Task: estimate the HSE06 on r²SCAN geometries result for an In atom (bonded to 4 O; to 5 O without the defect; 2.48 Å from the defect) at an O vacancy (charge +2; the missing O was bonded to 2 In, 1 Ga and 1 Zn; nearest metals In at 2.4 Å, In at 2.5 Å, Zn at 2.5 Å, Ga at 2.9 Å and Ga at 3.4 Å) in melt-quenched amorphous InGaZnO₄ (quench rate 3 K/ps) (remark: such values missed their lab check, which had only other elements; a learned potential made the glass).
Answer: ¹¹⁵In NQCC (C_Q) 336 MHz